First-principles data

When the substitutional Ru-S pair (both on Mo sites) in cubic Mo (molybdenum) (Im3̄m, cubic) (108-site supercell, r = 3.00 Å, lattice-site spacing 2.73 Å, no neighbours of the host in common) is calculated with DFT-r2SCAN (remark: this method missed its lab check on indium's pairs in Cu and Ag), the binding energy (positive if they attract) is 0.375 eV.
When interstitial N paired with Mn substituting for Ru in hexagonal Ru (ruthenium metal) (P6₃/mmc, hexagonal) (96-site supercell, pair separation 1.90 Å, 2 common host neighbors, N coordinated by 5 Ru) is calculated with RPBE on rescaled r2SCAN geometries (remark: not checked against measurements; the functionals find different magnetic states), the binding energy (positive if they attract) is 0.522 eV.
When interstitial H paired with Mn substituting for Ir in cubic Ir (iridium) (Fm3̄m, cubic) (108-site supercell, pair separation 1.98 Å, 4 common host neighbors, H coordinated by 5 Ir) is calculated with RPBE on rescaled r2SCAN geometries (remark: not checked against measurements), the binding energy (positive if they attract) is 0.146 eV.
We ran DFT-r2SCAN on interstitial N paired with Ni substituting for Cu in cubic Cu (copper) (Fm3̄m, cubic) (108-site supercell, pair separation 1.80 Å, 4 common host neighbors, N coordinated by 5 Cu) (remark: not checked against measurements) and found that its binding energy (positive if they attract) is 0.365 eV.
When the Ti–Ti solute pair (both atoms on Rh lattice sites) in cubic Rh (rhodium metal) (Fm3̄m, cubic) (4.67 Å pair in a 108-site cell, parent sites 4.66 Å apart, 2 host atoms common to both first shells) is calculated with DFT-r2SCAN (remark: this method missed its lab check on indium's pairs in Cu and Ag; the interaction reaches far, so further shells and periodic images may matter), the binding energy (positive if they attract) is -0.094 eV.